Calculated properties

We ran PBEsol on ReB2-type ruthenium diboride (uniaxial [0001] strain of +2%, laterally clamped) (remark: doubtful) and found that its density of states within about 0.2 eV of the Fermi energy is 0.359 states/eV per atom.